DFT results

When substitutional gold on the zinc site in wurtz-kesterite Li<sub>2</sub>ZnSnS<sub>4</sub> (25% Au) is calculated with HSE06 hybrid DFT, the cell parameter a is 6.439 Å, the b-axis lattice constant is 6.726 Å, the lattice parameter c is 10.26 Å, the avg. dopant–NN distance (4 neighbors) is 2.476 Å and the relative change in mean atomic volume is 0.864 %.
When Na substituting for Sr in Ba4SrCa3 [P4/mmm] (1 in 4) is calculated with r2SCAN meta-GGA, the cell parameter a is 6.819 Å, the lattice parameter c is 9.592 Å, the avg. dopant–NN distance (8 neighbors) is 4.087 Å and the relative change in mean atomic volume is -0.635 %.
We ran r2SCAN meta-GGA on TiIr<sub>2</sub>In [P4/mmm, no. 123] and found that its cell parameter a is 2.990 Å, its lattice parameter c is 7.119 Å, its density is 14.27 g/cc, its mean nearest-neighbor separation is 2.708 Å and its minimum distance between any two atoms is 2.648 Å.
We ran r²SCAN+D3(BJ) on CaAgTeI [C2/m, no. 12] and found that its cell parameter a is 7.843 Å, its b-axis lattice constant is 4.529 Å, its lattice parameter c is 14.74 Å, its density is 5.188 g/cc, its mean nearest-neighbor separation is 2.987 Å and its average nearest-neighbor distance around I (CN = 3) is 3.140 Å.